Simulation summary

r²SCAN with semicore states gives an O atom (bonded to 3 Ga at 1.83 to 2.05 Å) in amorphous Ga-Zn-O with Ga:Zn = 5:1 (quenched, defect-free, sample ID 3) (remark: such values missed their lab check; a learned potential made the glass) a ¹⁷O quadrupole coupling constant (C_Q) of 4.53 MHz.

DFT (r2SCAN) gives an O atom (bonded to 1 In, 1 Ga and 1 Zn; 3.69 Å from the defect) at interstitial H (charge +1; as a hydroxyl; nearest metals Ga at 2.4 Å, In at 2.8 Å, Ga at 2.8 Å, Ga at 3.0 Å and In at 3.1 Å) in amorphous InGaZnO_x (In/Ga/Zn molar ratio 1/4/1) (remark: such values missed their lab check; a learned potential made the glass) a ¹⁷O quadrupole coupling constant (C_Q) of 5.98 MHz and a quadrupole asymmetry parameter η of 0.45.

HSE06 on r²SCAN geometries predicts that an O atom (bonded to 3 In; 2.78 Å from the defect) at an O vacancy holding one H (charge +1; as H on metal; the missing O was bonded to 4 In; nearest metals In at 2.1 Å, In at 2.3 Å, In at 2.5 Å, In at 2.6 Å and Ga at 3.3 Å) in amorphous In-Ga-Zn oxide (In:Ga:Zn = 4:1:1) (remark: such values missed their lab check; a learned potential made the glass) has a ¹⁷O quadrupole coupling constant (C_Q) of 5.98 MHz.

LAK on r²SCAN geometries predicts that an O atom (bonded to 2 Ga and 1 Zn; 3.63 Å from the defect) at an O vacancy holding two H (charge +2; as one H on metal and a hydroxyl; the missing O was bonded to 2 Ga and 1 Zn; nearest metals Ga at 1.7 Å, Zn at 2.0 Å, Ga at 2.5 Å, Zn at 2.9 Å and Ga at 3.1 Å) in amorphous Ga-Zn-O with Ga:Zn = 2:1 (remark: such values missed their lab check; a learned potential made the glass; includes a lasting rearrangement of the glass) has a ¹⁷O quadrupole coupling constant (C_Q) of 5.67 MHz.

DFT (r2SCAN) predicts that an O atom (bonded to 4 Ga; 2.75 Å from the defect) at an O vacancy (charge +2; the missing O was bonded to 1 In and 2 Ga; nearest metals Ga at 2.2 Å, In at 2.3 Å, Ga at 2.7 Å, Ga at 2.9 Å and Ga at 3.3 Å) in amorphous In-Ga-O with In:Ga = 1:5 (remark: such values missed their lab check; a learned potential made the glass) has a ¹⁷O quadrupole coupling constant (C_Q) of -4.01 MHz and a quadrupole asymmetry parameter η of 0.32.

LAK on r²SCAN geometries gives an O atom (bonded to 2 In and 1 Ga; 3.30 Å from the defect) at an O vacancy (charge 0; the missing O was bonded to 2 In and 1 Ga; nearest metals In at 1.7 Å, In at 1.9 Å, Ga at 2.6 Å, Ga at 3.1 Å and Ga at 3.4 Å) in amorphous InGaZnO_x (In/Ga/Zn molar ratio 3/2/1) (remark: such values missed their lab check; a learned potential made the glass) a ¹⁷O quadrupole coupling constant (C_Q) of 4.19 MHz.

r²SCAN with semicore states gives an O atom (bonded to 1 In and 2 Ga at 1.84 to 2.15 Å) in amorphous InGaZnO_x (In/Ga/Zn molar ratio 1/3/2) (quenched, defect-free, sample ID 6) (remark: such values missed their lab check; a learned potential made the glass) a ¹⁷O quadrupole coupling constant (C_Q) of 5.45 MHz.

r²SCAN with semicore states predicts that an O atom (bonded to 2 In, 1 Ga and 1 Zn at 1.98 to 2.15 Å) in amorphous InGaZnO_x (In/Ga/Zn molar ratio 2/3/1) (quenched, defect-free, sample ID 7) (remark: such values missed their lab check; a learned potential made the glass) has a ¹⁷O quadrupole coupling constant (C_Q) of -1.79 MHz.

DFT (r2SCAN) gives an O atom (bonded to 2 In and 1 Zn; to 3 In and 1 Zn without the defect; 1.68 Å from the defect) at interstitial H (charge -1; as a hydroxyl; nearest metals Zn at 2.4 Å, In at 2.6 Å, In at 2.9 Å, In at 3.0 Å and In at 3.0 Å) in amorphous In-Zn-O with In:Zn = 5:1 (remark: such values missed their lab check; a learned potential made the glass; the structure isn't a minimum in HSE06; it may ionize in a larger cell; metals trap two of the electrons, and in HSE06 such forms are almost never as stable as charge +1; includes a lasting rearrangement of the glass) a ¹⁷O quadrupole coupling constant (C_Q) of -2.88 MHz and a quadrupole asymmetry parameter η of 0.73.

HSE06 on r²SCAN geometries predicts that an O atom (bonded to 3 In; 3.06 Å from the defect) at interstitial H (charge -1; as a hydroxyl; nearest metals Zn at 2.6 Å, In at 2.6 Å, In at 2.9 Å, In at 2.9 Å and In at 3.0 Å) in amorphous InGaZnO_x (In/Ga/Zn molar ratio 2/1/2) (remark: such values missed their lab check; a learned potential made the glass; it may ionize in a larger cell; metals trap two of the electrons, and in HSE06 such forms are almost never as stable as charge +1) has a ¹⁷O quadrupole coupling constant (C_Q) of 5.80 MHz.

LAK on r²SCAN geometries predicts that an O atom (bonded to 2 Ga and 1 Zn; 3.84 Å from the defect) at interstitial H (charge -1; as H on metal; nearest metals Zn at 1.6 Å, Zn at 1.7 Å, Zn at 2.9 Å, Zn at 3.1 Å and Zn at 3.2 Å) in amorphous InGaZnO_x (In/Ga/Zn molar ratio 1/3/6) (remark: such values missed their lab check; a learned potential made the glass; usually not the lowest form at this charge; includes a lasting rearrangement of the glass) has a ¹⁷O quadrupole coupling constant (C_Q) of 4.18 MHz.

LAK on r²SCAN geometries predicts that an O atom (bonded to 4 Zn; 2.59 Å from the defect) at interstitial H (charge -1; as H on metal; nearest metals Zn at 1.8 Å, Ga at 1.8 Å, Zn at 2.2 Å, Zn at 2.5 Å and Zn at 2.7 Å) in amorphous In-Ga-Zn oxide (In:Ga:Zn = 1:1:4) (remark: such values missed their lab check; a learned potential made the glass; usually not the lowest form at this charge) has a ¹⁷O quadrupole coupling constant (C_Q) of 1.66 MHz.

LAK on r²SCAN geometries predicts that an O atom (bonded to 3 Ga and 1 Zn at 1.85 to 2.36 Å) in amorphous InGaZnO_x (In/Ga/Zn molar ratio 1/2/1) (quenched, defect-free, sample ID 7) (remark: such values missed their lab check; a learned potential made the glass) has a ¹⁷O quadrupole coupling constant (C_Q) of 2.57 MHz.

DFT (r2SCAN) gives an O atom (bonded to 2 In and 1 Ga; 2.92 Å from the defect) at an O vacancy with one H 2.6 Å away (charge -1; as H on metal; the missing O was bonded to 3 In and 1 Ga; the metals nearest to the vacant site are In at 1.7 Å, Ga at 2.2 Å, In at 2.2 Å, Ga at 2.5 Å and Ga at 3.5 Å) in amorphous In-Ga oxide (In:Ga = 2:1) (remark: such values missed their lab check; a learned potential made the glass; metals trap two of the electrons, and in HSE06 such forms are almost never as stable as charge +1) a ¹⁷O quadrupole coupling constant (C_Q) of 3.51 MHz and a quadrupole asymmetry parameter η of 0.79.

DFT (r2SCAN) gives an O atom (bonded to 4 In; 3.01 Å from the defect) at an O vacancy holding one H (charge -1; as H on metal; the missing O was bonded to 4 In; nearest metals In at 1.7 Å, In at 2.3 Å, In at 2.4 Å, In at 2.7 Å and In at 3.2 Å) in amorphous In-Ga-O with In:Ga = 3:1 (remark: such values missed their lab check; a learned potential made the glass; it may ionize in a larger cell; metals trap two of the electrons, and in HSE06 such forms are almost never as stable as charge +1) a ¹⁷O quadrupole coupling constant (C_Q) of 2.19 MHz and a quadrupole asymmetry parameter η of 0.38.

r²SCAN with semicore states predicts that an O atom (bonded to 2 In and 1 Zn at 1.92 to 2.22 Å) in amorphous In-Ga-Zn oxide (In:Ga:Zn = 3:1:1) (defect-free, quenched sample 5) (remark: such values missed their lab check; a learned potential made the glass) has a ¹⁷O quadrupole coupling constant (C_Q) of 5.44 MHz.

LAK on r²SCAN geometries predicts that an O atom (bonded to 3 In and 1 Zn; 3.52 Å from the defect) at an O vacancy (charge +2; the missing O was bonded to 2 In and 1 Zn; nearest metals Zn at 2.3 Å, In at 2.3 Å, In at 2.8 Å, In at 3.1 Å and In at 3.2 Å) in amorphous InGaZnO_x (In/Ga/Zn molar ratio 2/1/3) (remark: such values missed their lab check; a learned potential made the glass) has a ¹⁷O quadrupole coupling constant (C_Q) of -2.99 MHz.

r²SCAN with semicore states predicts that an O atom (bonded to 2 Ga and 1 Zn at 1.86 to 1.94 Å) in amorphous Ga-Zn oxide (Ga:Zn = 1:2) (defect-free, quenched sample 6) (remark: such values missed their lab check; a learned potential made the glass) has a ¹⁷O quadrupole coupling constant (C_Q) of 4.97 MHz.

r²SCAN with semicore states gives an O atom (bonded to 4 Zn at 1.92 to 2.07 Å) in amorphous Ga-Zn-O with Ga:Zn = 1:5 (quenched, defect-free, sample ID 6) (remark: such values missed their lab check; a learned potential made the glass) a ¹⁷O quadrupole coupling constant (C_Q) of 2.79 MHz.

r²SCAN with semicore states predicts that an O atom (bonded to 4 Ga at 1.93 to 2.20 Å) in amorphous Ga<sub>2</sub>O<sub>3</sub> (quenched, defect-free, sample ID 8) (remark: such values missed their lab check; a learned potential made the glass) has a ¹⁷O quadrupole coupling constant (C_Q) of -2.23 MHz.

LAK on r²SCAN geometries predicts that an O atom (bonded to 3 In and 1 Zn; 2.97 Å from the defect) at interstitial H (charge -1; as a hydroxyl; nearest metals Zn at 2.2 Å, Zn at 2.4 Å, Zn at 2.5 Å, In at 2.7 Å and In at 2.7 Å) in amorphous In-Zn-O with In:Zn = 1:2 (remark: such values missed their lab check; a learned potential made the glass; metals trap two of the electrons, and in HSE06 such forms are almost never as stable as charge +1; includes a lasting rearrangement of the glass) has a ¹⁷O quadrupole coupling constant (C_Q) of -1.50 MHz.

DFT (r2SCAN) gives an O atom (bonded to 1 Ga and 2 Zn; 3.43 Å from the defect) at interstitial H (charge +1; as a hydroxyl; nearest metals Zn at 2.3 Å, Ga at 2.6 Å, Ga at 2.6 Å, Zn at 2.6 Å and Zn at 2.7 Å) in amorphous Ga-Zn oxide (Ga:Zn = 1:1) (remark: such values missed their lab check; a learned potential made the glass) a ¹⁷O quadrupole coupling constant (C_Q) of 5.83 MHz and a quadrupole asymmetry parameter η of 0.48.

r²SCAN with semicore states gives an O atom (bonded to 2 In and 1 Zn at 1.94 to 2.17 Å) in amorphous In-Ga-Zn oxide (In:Ga:Zn = 2:1:1) (defect-free, quenched sample 8) (remark: such values missed their lab check; a learned potential made the glass) a ¹⁷O quadrupole coupling constant (C_Q) of 4.49 MHz.

LAK on r²SCAN geometries gives an O atom (bonded to 3 In and 1 Zn; 2.50 Å from the defect) at an O vacancy holding two H (charge +2; as one H on metal and a hydroxyl; the missing O was bonded to 1 In and 2 Zn; nearest metals Zn at 1.9 Å, Zn at 2.0 Å, In at 2.1 Å, In at 3.3 Å and Ga at 3.4 Å) in amorphous InGaZnO_x (In/Ga/Zn molar ratio 3/1/2) (remark: such values missed their lab check; a learned potential made the glass) a ¹⁷O quadrupole coupling constant (C_Q) of 2.64 MHz.